Computed values

1. Y5MgCu4 (P4/mmm): r2SCAN average QTAIM atomic volume of Y 18.1 Å3, average QTAIM atomic volume of Mg 29.1 Å3, average QTAIM atomic volume of Cu 25.7 Å3
2. SrPt5Sb2 (Immm): r2SCAN average QTAIM atomic volume of Sr 18.1 Å3, average QTAIM atomic volume of Pt 21.1 Å3, average QTAIM atomic volume of Sb 18.7 Å3
3. W2FeRh9 (P4/mmm): r2SCAN average QTAIM atomic volume of W 12.9 Å3, average QTAIM atomic volume of Fe 10.4 Å3, average QTAIM atomic volume of Rh 14.5 Å3
4. Fe6RhPt5 (Immm): r2SCAN average QTAIM atomic volume of Fe 10.1 Å3, average QTAIM atomic volume of Rh 15.8 Å3, average QTAIM atomic volume of Pt 17.9 Å3
5. Nb6FeAl2 (P-62m): r2SCAN average QTAIM atomic volume of Nb 17.4 Å3, average QTAIM atomic volume of Fe 16.0 Å3, average QTAIM atomic volume of Al 15.9 Å3
6. NaNb2O4(PO4) (P212121): r2SCAN average QTAIM atomic volume of Na 8.7 Å3, average QTAIM atomic volume of Nb 9.1 Å3, average QTAIM atomic volume of P 2.8 Å3, average QTAIM atomic volume of O 15.9 Å3
7. Ti5GeSb3 (P63/mcm): r2SCAN average QTAIM atomic volume of Ti 11.7 Å3, average QTAIM atomic volume of Ge 19.9 Å3, average QTAIM atomic volume of Sb 27.6 Å3
8. HfNi5P2 (Immm): r2SCAN average QTAIM atomic volume of Hf 13.4 Å3, average QTAIM atomic volume of Ni 11.1 Å3, average QTAIM atomic volume of P 13.6 Å3
9. Sr5Zn4 (C2/m): r2SCAN average QTAIM atomic volume of Sr 26.8 Å3, average QTAIM atomic volume of Zn 43.8 Å3
10. Mg2Al2Se4S (P-3m1): r²SCAN+rVV10 average QTAIM atomic volume of Mg 5.8 Å3, average QTAIM atomic volume of Al 6.4 Å3, average QTAIM atomic volume of Se 36.7 Å3, average QTAIM atomic volume of S 31.0 Å3
11. Pd6AuAl2 (C2/m): r2SCAN average QTAIM atomic volume of Pd 16.8 Å3, average QTAIM atomic volume of Au 18.8 Å3, average QTAIM atomic volume of Al 7.2 Å3
12. LiTlBi2O6 (R3): r2SCAN average QTAIM atomic volume of Li 3.5 Å3, average QTAIM atomic volume of Tl 16.4 Å3, average QTAIM atomic volume of Bi 15.4 Å3, average QTAIM atomic volume of O 14.7 Å3
13. Ca2Au2Sn3 (C2/m): r2SCAN average QTAIM atomic volume of Ca 14.8 Å3, average QTAIM atomic volume of Au 29.4 Å3, average QTAIM atomic volume of Sn 28.4 Å3
14. Ba3Pd2Zn4 (C2/m): r2SCAN average QTAIM atomic volume of Ba 29.3 Å3, average QTAIM atomic volume of Pd 28.2 Å3, average QTAIM atomic volume of Zn 23.6 Å3
15. TiIrSn (Cm): r2SCAN average QTAIM atomic volume of Ti 10.8 Å3, average QTAIM atomic volume of Ir 25.2 Å3, average QTAIM atomic volume of Sn 20.3 Å3
16. CsBiCr2O8 (C2/m): r2SCAN average QTAIM atomic volume of Cs 37.1 Å3, average QTAIM atomic volume of Bi 17.4 Å3, average QTAIM atomic volume of Cr 7.4 Å3, average QTAIM atomic volume of O 18.2 Å3